{"formula": "hydrogenated amorphous SiCN with 39 atomic percent hydrogen (simulated as Si₃₆N₂₂C₂₈H₅₄)", "case": "reaction Si-CH3 + HBr → Si-Br + CH4 of one molecule with one Si-CH3 bond, mean over 3 typical bonds", "xc": "r2SCAN on r2SCAN+rVV10 geometries", "remark": "barely checked against measurements; the glass is a bond-switching model; probably about 0.2 eV too low, to judge by coupled cluster on molecules; at some sites a higher saddle may lie on the way", "transition-state energy relative to the gas-phase molecule and pristine glass [eV]": 1.32, "barrier height from the molecule's lowest-energy configuration adjacent to the bond [eV]": 1.19}
{"formula": "amorphous phase of AlN", "case": "reaction Al-N + NH3 → Al-NH2 + H-N of one molecule with one Al-N bond, at one 1.84 Å bond picked as typical, with the attacked Al bonded to 4 N, and the leaving N to 4 Al at angles of 85°, 126° and 129° to the bond", "xc": "r2SCAN+rVV10", "remark": "barely checked against measurements; a learned potential made the glass; other bonds change too; probably about 0.2 eV too low, to judge by coupled cluster on molecules; the search is unsure in glasses with a metal; the attacked bond doesn't fully break; includes a lasting rearrangement of the glass", "transition-state energy relative to the gas-phase molecule and pristine glass [eV]": 2.98}
{"formula": "OSG network (SiCOH) of composition Si₃₀C₁₀O₅₅H₃₀ with a third as many CH3 groups as silicon atoms", "case": "reaction Si-CH3 + H2O → Si-OH + CH4 of one molecule with one Si-CH3 bond, at one 1.83 Å bond picked for a low transition state, with the attacked Si bonded to 3 O and 1 C, and the leaving C to 3 H and 1 Si at angles of 110°, 111° and 112° to the bond", "xc": "r2SCAN on r2SCAN+rVV10 geometries", "remark": "barely checked against measurements; the glass is a bond-switching model; probably about 0.2 eV too low, to judge by coupled cluster on molecules", "transition-state energy relative to the gas-phase molecule and pristine glass [eV]": 1.57, "barrier height from the molecule's lowest-energy configuration adjacent to the bond [eV]": 1.40}
{"formula": "amorphous SiO₂ surface bearing 4.1 OH groups per nm²", "case": "reaction O-H* + Ru(tmm)(CO)3 → O-Ru(CO)3(tmm·H)* (Ru(tmm)(CO)3 = tricarbonyl(trimethylenemethane)ruthenium) at a full inhibitor layer of CF3COOH (bound by CF3COOH + OH* → C2O2F3* + H2O; 3.4 per nm²), less one molecule per cell,, 1.45 nm² cell", "xc": "rev-vdW-DF2//r2SCAN+rVV10", "remark": "not checked against measurements; from a constrained structure, not a true saddle; one patch of a glass that a learned potential made; the slab has a lower form", "TS energy relative to separated reactants [eV]": 0.82, "ΔE‡ (from the adsorbed state) [eV]": 1.35, "shift of the transition-state energy by the inhibitor, inhibited less uninhibited surface, each at its best site [eV]": 0.58}
{"formula": "amorphous Si₃N₄ with 4.3×10¹⁴ cm⁻² NH₂ and 4.3×10¹⁴ cm⁻² NH", "case": "reaction Mo(CO)6 → Mo(CO)5* + CO at a full inhibitor layer of CF3COOH (bound by CF3COOH + NH2* → C2O2F3* + NH3; 3.4 per nm²), less one molecule per cell,, 1.16 nm² cell", "xc": "optB88-vdW//r2SCAN+rVV10", "remark": "not checked against measurements; its edge-sharing tetrahedra may be unusually reactive; one patch of a glass that a learned potential made; the slab has a lower form", "TS energy relative to separated reactants [eV]": 0.56, "ΔE‡ (from the adsorbed state) [eV]": 1.40, "shift of the transition-state energy by the inhibitor, inhibited less uninhibited surface, each at its best site [eV]": 0.13, "reaction energy with the products still adsorbed, referenced to the separated reactants [eV]": -0.09, "overall reaction energy, separated reactants to separated products [eV]": 0.10}
{"formula": "pristine TiN(100)", "case": "reaction [C2H6N]* + RuCp2 → C5H5* + [C2H6N]Ru(C5H5) (RuCp2 = bis(cyclopentadienyl)ruthenium) at a full inhibitor layer of bis(dimethylamino)dimethylsilane (bound by SiMe2(NMe2)2 → SiC4H12N* + C2H6N*; 1.1 per nm²), less one molecule per cell,, 1.78 nm² cell", "xc": "r2SCAN+rVV10", "remark": "not checked against measurements; from a constrained structure, not a true saddle", "TS energy relative to separated reactants [eV]": 3.45, "ΔE‡ (from the adsorbed state) [eV]": 4.29}
{"formula": "PSG with a cation fraction P/(P + Si) of 1/9 (model Si₃₂P₄O₇₄)", "case": "reaction Si-O + H2 → Si-H + H-O of one molecule with one Si-O bond, lowest found in a search over such bonds", "xc": "r2SCAN+rVV10", "remark": "barely checked against measurements; the glass is a bond-switching model; probably about 0.2 eV too low, to judge by coupled cluster on molecules", "transition-state energy relative to the gas-phase molecule and pristine glass [eV]": 2.01}
{"formula": "amorphous WO3 with 4.1 OH per nm² (a model of tungsten's native oxide)", "case": "reaction [C4H12NSi]H* + MoCl5 → [C4H12NSi]MoCl4* + HCl at a full inhibitor layer of bis(dimethylamino)dimethylsilane (bound by SiMe2(NMe2)2 + 2 H* → SiC4H13N* + C2H7N; 2.0 per nm²), less one molecule per cell,, 1.46 nm² cell", "xc": "r2SCAN+rVV10", "remark": "not checked against measurements; from a constrained structure, not a true saddle; one patch of a glass that a learned potential made", "TS energy relative to separated reactants [eV]": 1.66, "ΔE‡ (from the adsorbed state) [eV]": 3.53}
{"formula": "W (110), bare", "case": "reaction [CH3O3S]* + HfCp(NMe2)3 → NMe2* + [CH3O3S]Hf(C5H5)(NMe2)2* (HfCp(NMe2)3 = (cyclopentadienyl)tris(dimethylamido)hafnium) at a full inhibitor layer of methanesulfonic acid (bound by MeSO3H → CH3SO3* + ½ H2; 6.1 per nm²), 1.48 nm² cell", "xc": "r2SCAN+rVV10", "remark": "not checked against measurements; from a constrained structure, not a true saddle", "TS energy relative to separated reactants [eV]": 8.65, "ΔE‡ (from the adsorbed state) [eV]": 9.49}
{"formula": "Ru (0001), bare", "case": "reaction Mo(cht)(CO)3 → C10H7MoO3* + H* (by C-H scission; Mo(cht)(CO)3 = tricarbonyl(cycloheptatriene)molybdenum), 1.01 nm² cell", "xc": "optB88-vdW//r2SCAN+rVV10", "remark": "r2SCAN+rVV10 missed its lab check on barriers", "TS energy relative to separated reactants [eV]": -3.16}
{"formula": "amorphous Al₂O₃ surface bearing 7.2 OH groups per nm²", "case": "reaction Mo(CO)6 → Mo(CO)5* + CO at a full inhibitor layer of (dimethylamino)dimethyl(octyl)silane (bound by SiMe2(nOct)(NMe2) + H* → SiC10H23* + C2H7N; 2.7 per nm²), 1.11 nm² cell", "xc": "r2SCAN+rVV10", "remark": "not checked against measurements; from a constrained structure, not a true saddle; one patch of a glass that a learned potential made; the slab has a lower form", "TS energy relative to separated reactants [eV]": 5.62, "ΔE‡ (from the adsorbed state) [eV]": 6.34}
{"formula": "amorphous organosilicate dielectric (SiCOH) containing one -CH3 group per silicon atom (simulated as Si₂₂C₂₂O₃₃H₆₆)", "case": "reaction Si-O + H2 → Si-H + H-O of one molecule with one Si-O bond, at one 1.63 Å bond picked as typical, with the attacked Si bonded to 3 O and 1 C, and the leaving O to 2 Si at an angle of 133° to the bond", "xc": "PBE0-D3(BJ) on r2SCAN+rVV10 geometries", "remark": "barely checked against measurements; the glass is a bond-switching model; probably about 0.2 eV too low, to judge by coupled cluster on molecules", "transition-state energy relative to the gas-phase molecule and pristine glass [eV]": 2.63, "barrier height from the molecule's lowest-energy configuration adjacent to the bond [eV]": 2.51}